Simulation summary

crystal  symmetry  case  functional  remark  arsenic-75 hyperfine tensor eigenvalue with the smallest absolute value [MHz]  ⁷⁵As A-tensor principal value (second largest in magnitude) [MHz]  ⁷⁵As hyperfine principal component Azz (largest in magnitude) [MHz]
rutile GeO₂  P4₂/mnm  As incorporated on the Ge sublattice paired with As incorporated on the Ge sublattice, charge +1, spin 1/2, about C2v symmetry, nucleus: As with 6 O at 1.81 to 1.87 Å, part of the defect, 2.95 Å from the atom with the most spin  hybrid DFT (HSE06)  this charge is never the stable one; the isotropic part lacks core polarization; in a test radical the isotropic part was over 25% off the all-electron value  369  369  371
GaAs  -  B incorporated on the Ga sublattice paired with a Ga-on-As antisite defect, charge -1, spin 1/2, about Cs symmetry, nucleus: As with 4 Ga at 2.46 Å, 8.01 Å from the atom with the most spin, mean of 2 alike  hybrid DFT (HSE06)  the isotropic part lacks core polarization; in a test radical the isotropic part was over 25% off the all-electron value  6.43  6.91  30.6